Simulation summary

Within r2SCAN+U, α-Fe2O3 (No. 167) is found to have a net magnetization μ_0M due to spin canting of 3.1 mT. Within r2SCAN+rVV10, Ga2O2(SeO3) (No. 2) is found to have a V/N of 12.6 Å^3/atom. ε-Fe5Al8 (double counting: fixed, bands: r2scan, kelvin: 600) was studied in r2SCAN+DMFT at 600 K with a fixed double counting, paramagnetic, where its DMFT bandgap E_g in the PM phase equals 0.0 eV, its largest long-time local moment (z component, paramagnetic DMFT) equals 1.20 μB and its maximum instantaneous local moment along a single axis (DMFT) equals 1.98 μB. Within r2SCAN+rVV10, ZrBi2 (Pnnm) (no spin) is found to have a mass density of 10.49 g/cm^3, a cohesive energy (E_coh) of 4.08 eV per atom and a DOS at the Fermi level of 0.21 per eV per atom.